DFT results

Q: What does BLYP give for NiPt₅Fe₂ (space group I4/mmm)?
A: The density of electronic states g(E) within roughly 0.2 eV on either side of the Fermi level is 1.103 states/eV per atom, the spin polarization near the Fermi level is -52.87 % and the largest on-site spin moment is 3.085 μB.

Q: What does DFT-LDA give for Sn₃Ge₄ (space group R3̄m) (remark: doubtful: it includes the strain energy of another functional's geometry)?
A: The ΔE_f is 0.06 eV/atom.

Q: What does r²SCAN give for cristobalite-type AlPO4 (space group I-4) (+2.25% uniaxial strain along [100]) (remark: without LO-TO splitting)?
A: The top zone-centre optical mode is 1134 cm⁻¹.

Q: What does HSE give for YNb₂Ge₂ (space group I4/mmm) (remark: without LO-TO splitting)?
A: The top zone-centre optical mode is 282 cm⁻¹.

Q: What does PET-OMat-S (machine-learned potential) give for PtAs (space group P3̄m1)?
A: The incompressibility is 117 GPa.

Q: What does rVV10 give for Pt₃Se₄Te₂ (space group C2/m)?
A: The volume per atom is 23.5 Å3/atom.

Q: What does GGA-PBEsol give for BaPb2F6 (space group Immm)?
A: The lowest optical-branch frequency at the BZ center (negative for an imaginary mode) is 45.19 cm⁻¹, the mean clamped-ion dielectric constant is 3.048 and the static refractive index n(0) averaged over directions is 1.746.

Task: estimate the GGA-PBEsol result for CdHg₂S₂Se (space group R3m).
Answer: incompressibility 57 GPa

Q: What does BEEF-vdW give for CaYAuTe₃ (space group Cmcm)?
A: The m_e* is 0.57 mₑ.

Q: What does r2SCAN+D3(BJ)-ATM give for Ca₂S₃O₃ (space group C2)?
A: The volume per atom is 17.1 Å3/atom.

Q: What does GGA-PBEsol give for BaAlSb₂O₈ (space group P3̄m1) (remark: doubtful: the cell is unstable against strain in DFT)?
A: The c11 is 124.1 GPa, the c12 is 85.30 GPa, the c13 is 27.40 GPa, the c33 is 86.81 GPa and the c44 is -33.20 GPa.

Q: What does DFT-LDA give for W₂GaP (space group P4mm)?
A: The density of electronic states g(E) within roughly 0.2 eV on either side of the Fermi level is 0.278 states/eV per atom and the ⟨v_F⟩ is 3.914 10⁵ m/s.

Q: What does r²SCAN give for Mg₂SiSe₄ (space group Fd3̄m)?
A: The density is 4.198 g/cm³, the mean nearest-neighbour distance is 2.422 Å, the a-axis length is 10.75 Å and the average distance from the Se site to the atoms in its nearest-neighbour shell is 2.313 Å.

Task: estimate the HSE result for FeIn (space group P6/mmm) (remark: without LO-TO splitting).
Answer: top zone-centre optical mode 265 cm⁻¹

Task: estimate the PBEsol+DMFT result for MgLi₂TiSe₄ (space group I4̄).
Answer: calculated energy gap 2.09 eV

Q: What does SevenNet-0 (machine-learned potential) give for TiNi₂ (space group Fd3̄m)?
A: The volume per atom is 12.7 Å3/atom.

Task: estimate the GGA-PBEsol result for B₄N₂PAs (space group P3m1).
Answer: volume per atom 9.1 Å3/atom

Task: estimate the r²SCAN result for Ti₄AuAg (space group P4/mmm).
Answer: density of electronic states g(E) within roughly 0.2 eV on either side of the Fermi level 0.483 states/eV per atom, ħω_p (directional average) 3.710 eV, intraband plasma frequency ω_p (E ∥ ab) 3.693 eV, c-axis unscreened plasma energy 3.742 eV, directionally averaged resistivity–mean free path product 17.10 10⁻¹⁶ Ω m² and in-plane ρ_0 × λ (⊥ c) 18.47 10⁻¹⁶ Ω m²

Task: estimate the PET-OMAD-S (machine-learned potential) result for B₅N₃AsP (space group Amm2).
Answer: incompressibility 144 GPa

Q: What does DFT-LDA give for Y₂ZrN₃ (space group P3̄m1) (pressurized to 16 GPa)?
A: The density of electronic states g(E) within roughly 0.2 eV on either side of the Fermi level is 0.176 states/eV per atom.

Q: What does PBEsol+D3(BJ) give for Cd₂Be₄S₃Se₃ (space group P3m1)?
A: The reciprocal of the direction-averaged inverse hole effective mass is 0.594 mₑ.

Task: estimate the SevenNet-0 (machine-learned potential) result for Nb₃CN₂ (space group Ima2).
Answer: incompressibility 246 GPa

Q: What does PET-OMAD-S+D3(BJ) (machine-learned potential) give for Sb₂SnSe₅ (space group P1)?
A: The volume per atom is 28.2 Å3/atom.

Q: What does HSE06+D3 give for BiHBr₂ (space group P6₃/mmc)?
A: The volume per atom is 24.1 Å3/atom.